intermetallic ScTi2Fe9 (R-3m, rhombohedral) by r2SCAN meta-GGA => calculated band gap 0.0 eV
intermetallic NiIr5 (Cmmm, orthorhombic) by r2SCAN meta-GGA => calculated band gap 0.0 eV